DFT results

1. Sb₂Te₃ (R3̄c, rhombohedral): r2SCAN lattice constant a 7.684 Å, lattice constant c 21.28 Å, ρ_calc 5.735 g/cm^3, mean nearest-neighbour (NN) spacing 3.023 Å [expt.: Sb2Te3 (R-3m): density = 6.5 g/cm³ (300 K)]
2. Sr₂CuAuIn₄ (Amm2, orthorhombic): r2SCAN (remark: doubtful: the k-mesh, or the interpolation on it, may be too coarse) lattice constant a 7.768 Å, lattice constant c 11.45 Å
3. Ru₃Pt₂Ni (C2/m, monoclinic): r2SCAN lattice constant a 11.62 Å, unit-cell edge length b 2.700 Å, lattice constant c 5.360 Å, ρ_calc 15.23 g/cm^3, mean nearest-neighbour (NN) spacing 2.615 Å, conventional unit cell angle β 102.8 degrees
4. WMoSSe3 (Pm): r²SCAN+D3(BJ) lattice constant a 5.657 Å, unit-cell edge length b 3.268 Å, lattice constant c 12.90 Å, ρ_calc 7.644 g/cm^3, mean nearest-neighbour (NN) spacing 2.465 Å, conventional unit cell angle β 90.03 degrees
5. In3GaS4 (Cm), +1% biaxial strain in the (100) plane: r²SCAN+D3(BJ) lattice constant a 16.14 Å, unit-cell edge length b 3.829 Å, lattice constant c 6.662 Å, ρ_calc 4.419 g/cm^3, mean nearest-neighbour (NN) spacing 2.455 Å, shortest In–neighbor distance in the first coordination shell 2.503 Å
6. Mg₂Cd₂S₃Se (Amm2, orthorhombic): HSE06 lattice constant a 4.133 Å, unit-cell edge length b 8.290 Å, lattice constant c 11.62 Å, ρ_calc 3.742 g/cm^3, mean nearest-neighbour (NN) spacing 2.496 Å
7. MgSc3Pt2 (P4/mmm): r2SCAN lattice constant a 3.395 Å, lattice constant c 10.03 Å, ρ_calc 7.889 g/cm^3, mean nearest-neighbour (NN) spacing 2.878 Å
8. Pd5PbAs (P4/mmm): r2SCAN lattice constant a 4.042 Å, lattice constant c 7.208 Å, ρ_calc 11.48 g/cm^3, mean nearest-neighbour (NN) spacing 2.606 Å, shortest As–neighbor distance in the first coordination shell 2.504 Å, longest As bond length in the first coordination shell 2.504 Å
9. MoCo2NiSi5 (Cm), +1% uniaxial strain along [001]: r2SCAN lattice constant a 12.73 Å, unit-cell edge length b 3.790 Å, lattice constant c 5.469 Å, ρ_calc 5.756 g/cm^3, mean nearest-neighbour (NN) spacing 2.317 Å, shortest Ni–neighbor distance in the first coordination shell 2.308 Å
10. Ba₂WMoO₆ (Fm3̄m, cubic), under 10 GPa: PBEsol lattice constant a 7.920 Å, ρ_calc 8.696 g/cm^3, mean nearest-neighbour (NN) spacing 2.134 Å, mean bond length between the W site and its 6 nearest neighbours 1.963 Å
11. ScCo5 (P6/mmm): PBEsol lattice constant a 4.685 Å, lattice constant c 3.914 Å, ρ_calc 7.580 g/cm^3, mean nearest-neighbour (NN) spacing 2.415 Å
12. CrIrTe (Cmcm, orthorhombic), under 4 GPa: r²SCAN+D3(BJ) lattice constant a 3.732 Å, unit-cell edge length b 15.71 Å, lattice constant c 3.816 Å, ρ_calc 11.04 g/cm^3, mean nearest-neighbour (NN) spacing 2.471 Å, shortest Cr–neighbor distance in the first coordination shell 2.348 Å